Calculated properties

When MgTaSn in P4/nmm, no. 129 is calculated with r2SCAN, the formation enthalpy is -0.12 eV per atom.

We ran r2SCAN on LiCeNi4 in F-43m, no. 216 and found that its Li-site V_zz is 0.00 ×10²¹ V/m², its Ce-site V_zz is 0.00 ×10²¹ V/m², its Ni-site V_zz is -4.40 ×10²¹ V/m², its quadrupole asymmetry parameter for nickel is 0.00, its unsigned quadrupole coupling constant (QCC) of Ni is 17.2 MHz and its maximum nickel nuclear quadrupole resonance (NQR) frequency is 8.62 MHz.